According to binary-encounter-Bethe (BEB) theory on Hartree-Fock orbitals with an ωB97M-V threshold, gaseous ZrO2 (name: zirconium dioxide) (remark: not checked against measurements; Hartree-Fock's electronic state may differ from DFT's) has a total EI cross section (70 eV) of 7.98 Å², a total EI cross section (100 eV) of 7.98 Å², a total EI cross section (200 eV) of 6.65 Å², a total EI cross section (500 eV) of 4.07 Å² and a total EI cross section (1000 eV) of 2.51 Å².
According to r²SCAN, an O atom (neighbours Zn at 1.95 Å (which has 4 O), Zn at 2.00 Å (4 O), Zn at 2.02 Å (4 O), Zn at 2.11 Å (3 O); 2.23 Å from the defect) at an O vacancy (charge +1; the missing O was bonded to 4 Zn; nearest metals Zn at 1.8 Å, Zn at 2.1 Å, Zn at 2.3 Å, Zn at 2.5 Å and Zn at 3.4 Å) in amorphous gallium zinc oxide with an atomic Ga:Zn ratio of 1:5 (remark: a learned potential made the glass; this form is never the stable one in HSE06) has a s-orbital spin population in the atom's PAW sphere of 0.007 electrons and a p-orbital spin population in the atom's PAW sphere of 0.038 electrons.